Task: estimate the MS-PBEl result for ordered Ga0.5Al0.5Te0.125Se0.375S0.5 [P3m1] (remark: doubtful: it includes the strain energy of another functional's geometry).
Answer: energy of mixing from GaAlTeS and GaAlSeS in the P3m1 structure 0.835 meV/atom

Q: What does RPA@r2SCAN give for Ga2Al2TeSeS2 [Pm]?
A: The energy of mixing from GaAlTeS and GaAlSeS in the P3m1 structure is 3.815 meV/atom.